Calculated properties

## GaAl3P4 (P-43m), Ca on Ga's site, an ordered alloy
r²SCAN with HSE06 band edges results
remark: a further charge may be stable; this method missed its lab check
most positive stable charge: 0.00 e
lower limit of the stable charge states: -1 e

## zincblende ZnS, hydrogen-on-sulfur substitution (H_S)
r²SCAN with HSE06 band edges results
remark: this method missed its lab check
most positive stable charge: 1 e
lower limit of the stable charge states: -1 e

## zincblende CdTe, lanthanum-on-cadmium substitution (La_Cd)
HSE06 results
remark: this method missed its lab check
most positive stable charge: 1 e
lower limit of the stable charge states: 0.00 e

## w-AlN, boron-on-aluminum substitution (B_Al)
DD-RSH-CAM results
most positive stable charge: 1 e

## tetragonal perovskite TiBaO3, platinum-on-titanium substitution (Pt_Ti)
r²SCAN with HSE06 band edges results
remark: the perfect host is probably unstable at 0 K
most positive stable charge: 3 e
lower limit of the stable charge states: -2 e

## O atom at an interstitial site inside a suspended 2H-MoTe2 monolayer
HSE06 results
remark: a charge is only barely stable
stable charge state, max.: 0.00 e
lower limit of the stable charge-state range: -1 e

## Al7ScN8 (Cm), bismuth-on-scandium substitution (Bi_Sc), an ordered alloy
DD-RSH-CAM results
most positive stable charge: 2 e
lower limit of the stable charge states: -2 e

## Aurivillius-phase Ta2Bi2SrO9 (Cmc21), lanthanum-on-bismuth substitution (La_Bi)
HSE06 results
remark: the carriers may be the host's own; a charge may not be stable; a further charge may be stable
most positive stable charge: 4 e

## wurtzite CdS (P63mc), Re on Cd's site
HSE06 results
most positive stable charge: 3 e
lower limit of the stable charge states: 0.00 e

## MgZn3Se4 (P-43m), C on Mg's site, an ordered alloy
r²SCAN with HSE06 band edges results
most positive stable charge: 2 e

## tellurobismuthite (Bi2Te3), barium-on-bismuth substitution (Ba_Bi)
HSE06 results
remark: a charge may not be stable; a further charge may be stable; this method missed its lab check
most positive stable charge: 1 e
lower limit of the stable charge states: -1 e

## In3AlAs4 (P-43m), Re on Al's site, an ordered alloy
DD-RSH-CAM results
remark: a charge may not be stable
most positive stable charge: 2 e